First-principles data

Task: estimate the Meep, on r2SCAN+rVV10 result for SnZrTe [No. 129] (gap: HSE06, wavelength: 450, period: 100, width: 30, height: 150).
Answer: wire grid polariser extinction ratio (ER) at 450 nm 32.2 dB and TM transmittance of the wire grid at 450 nm 73 %